DFT results

Within r²SCAN+rVV10 with HSE06 band edges, Pnma YCrO3(001) on Pnma Sb2S3(100) is found to have a valence band lineup (film measured from the substrate) of -0.542 eV and a conduction band lineup (film measured from the substrate) of 2.11 eV.